Computed values

[r2SCAN with HSE06 band edges] Hf5Si3 on Si(001), with segregated Y (remark: this method failed its lab check): electron barrier height = 0.28 eV, hole barrier height = 0.83 eV